At the the Boltzmann equation for a metal (r2SCAN, scaled by Ziman's formula, with PBEsol's spin-orbit correction) level, Y$_{3}$CBi (space group No. 65) shows a phonon-limited resistivity at 77 K from the Ziman formula (r2SCAN, including any spin-orbit correction) of 10.67 μΩ cm.

According to the Boltzmann equation for a metal (r2SCAN, scaled by Ziman's formula, with PBEsol's spin-orbit correction), PtZr$_{2}$Si$_{2}$ (space group No. 12) (spin-orbit: if heavy) has a phonon-limited resistivity at 77 K from the Ziman formula (r2SCAN, including any spin-orbit correction) of 12.04 μΩ cm.

According to the Boltzmann equation for a metal (r2SCAN, scaled by Ziman's formula, with PBEsol's spin-orbit correction), La$_{4}$GeTe$_{3}$ (space group No. 65) has a phonon-limited resistivity at 77 K from the Ziman formula (r2SCAN, including any spin-orbit correction) of 7.22 μΩ cm.

At the the Boltzmann equation for a metal (r2SCAN, scaled by Ziman's formula, with PBEsol's spin-orbit correction) level, Hf3AlO (space group Cmcm) shows a phonon-limited resistivity at 77 K from the Ziman formula (r2SCAN, including any spin-orbit correction) of 7.00 μΩ cm.

According to the Boltzmann equation for a metal (r2SCAN, scaled by Ziman's formula, with PBEsol's spin-orbit correction), SrHgAl (space group Pnma) (spin-orbit: if heavy) has a phonon-limited resistivity at 77 K from the Ziman formula (r2SCAN, including any spin-orbit correction) of 12.64 μΩ cm.

According to the Boltzmann equation for a metal (r2SCAN, scaled by Ziman's formula, with PBEsol's spin-orbit correction), LaTaSi3 (space group P63/mmc) has a phonon-limited resistivity at 77 K from the Ziman formula (r2SCAN, including any spin-orbit correction) of 6.33 μΩ cm.

At the the Boltzmann equation for a metal (r2SCAN, scaled by Ziman's formula, with PBEsol's spin-orbit correction) level, Au$_{2}$CuSbTe$_{4}$ (space group No. 121) shows a phonon-limited resistivity at 77 K from the Ziman formula (r2SCAN, including any spin-orbit correction) of 30.79 μΩ cm.

At the the Boltzmann equation for a metal (r2SCAN, scaled by Ziman's formula, with PBEsol's spin-orbit correction) level, SnAuK (space group No. 12) shows a phonon-limited resistivity at 77 K from the Ziman formula (r2SCAN, including any spin-orbit correction) of 11.73 μΩ cm.

At the the Boltzmann equation for a metal (r2SCAN, scaled by Ziman's formula, with PBEsol's spin-orbit correction) level, ReZrSi (space group No. 189) (spin-orbit: if heavy) shows a phonon-limited resistivity at 77 K from the Ziman formula (r2SCAN, including any spin-orbit correction) of 6.61 μΩ cm.

According to the Boltzmann equation for a metal (r2SCAN, scaled by Ziman's formula, with PBEsol's spin-orbit correction), ScPdSn (space group P-62c) has a phonon-limited resistivity at 77 K from the Ziman formula (r2SCAN, including any spin-orbit correction) of 24.83 μΩ cm.

According to the Boltzmann equation for a metal (r2SCAN, scaled by Ziman's formula, with PBEsol's spin-orbit correction), Sc$_{3}$Te$_{4}$ (space group No. 160) has a phonon-limited resistivity at 77 K from the Ziman formula (r2SCAN, including any spin-orbit correction) of 20.96 μΩ cm.

According to the Boltzmann equation for a metal (r2SCAN, scaled by Ziman's formula, with PBEsol's spin-orbit correction), Sn3Te (space group P4/mmm) has a phonon-limited resistivity at 77 K from the Ziman formula (r2SCAN, including any spin-orbit correction) of 5.07 μΩ cm.